DFT results

According to r2SCAN, an In atom (bonded to 5 O; 3.60 Å from the defect) at an O vacancy holding two H (charge +2; as one H on metal and a hydroxyl; the missing O was bonded to 2 Ga and 1 Zn; nearest metals Ga at 1.9 Å, Ga at 1.9 Å, Zn at 2.6 Å, In at 3.6 Å and Ga at 3.8 Å) in low-density a-InGaZnO4 (ρ = 5.24 g/cm³) (remark: such values missed their lab check, which had only other elements; a learned potential made the glass) has an indium-115 quadrupolar coupling C_Q of 195 MHz and a quadrupolar asymmetry of 0.78.